Computed values

| crystal | symmetry | case | functional | remark | result |
|---|---|---|---|---|---|
| HfSe₄TaTe₂Zr | Cm | - | LDA | doubtful: it includes the strain energy of another functional's geometry | formation energy referenced to the Cm phases of HfZrTaTe₆ and HfZrTaSe₆ 14.39 meV atom⁻¹ |
| (112̄0) GaIn₂NSb₂ surface | P3m1 | d_slab = 4.1 Å | sX-LDA | - | calculated smallest direct gap 1.750 eV |